Computed values

Crystal	Symmetry	System	Functional	Result
HfRhPtZn	I-4m2	-	PBEsol	lowest optical phonon at the zone centre (negative if imaginary) 131.3 cm⁻¹; resistivity from phonons at 300 K (in the basal plane) 30.04 μΩ cm; resistivity from phonons at 300 K (along c) 3.505 μΩ cm; electron-phonon coupling constant λ 0.195; electrons' mean free path at 300 K 15.61 nm
La2BiSb	P4/mmm	-	PET-OMat-S (machine-learned potential)	lowest optical phonon at the zone centre (negative if imaginary) 49.27 cm⁻¹
GaBrI2	C2/m, #12	P = 3 GPa	HSE06+D3	lowest optical phonon at the zone centre (negative if imaginary) 27.31 cm⁻¹
WNa2O2F4	C2/m, #12	-	r2SCAN	lowest optical phonon at the zone centre (negative if imaginary) -110.0 cm⁻¹; mean electronic relative permittivity 2.307; long-wavelength refractive index (mean over directions) 1.519